First-principles data

1. Ta at the Σ9 symmetric tilt grain boundary with [1-10] tilt axis and (221) habit plane in fcc Cu, one solute atom per 0.77 nm²: r2SCAN meta-GGA (remark: not checked against measurements) surface segregation energy from a substitutional site in bulk Cu, solute at its most stable site on either fracture surface (negative if bound) -0.33 eV